First-principles data

crystal  symmetry  case  theory  result  experiment
TiTaSi4 (110)  F222, no. 22  4.1 Å film  GGA-PBEsol  work function 4.2 eV  -
La2OSe2  P21/c, no. 14  -  MACE-MPA-0 (machine-learned potential)  formation enthalpy -2.6 eV/atom  -
zinc-blende AlP  F-43m  -  GGA-PBEsol  speed of sound (longitudinal, polycrystalline) 7.933 km s⁻¹; polycrystalline transverse sound velocity 4.406 km s⁻¹; Debye temperature from elastic wave velocities 533.6 K  Debye temperature 687 K (300 K)
WGeSi  C2/m, no. 12  neutral Si antisite on the Ge site (Si(Ge)), 36-atom cell  GGA-PBEsol  N(E) within ~0.4 eV of E_F 0.195 states/eV per atom  -